Computed values

Ru2CuNi (Pmmm)
functional: LAK
remark: doubtful: it includes the strain energy of another functional's geometry
heat of formation: 0.31 eV per atom

Ga4Te3Se (P3m1)
functional: vdW-DF-cx
remark: doubtful: it includes the strain energy of another functional's geometry
heat of formation: -0.37 eV per atom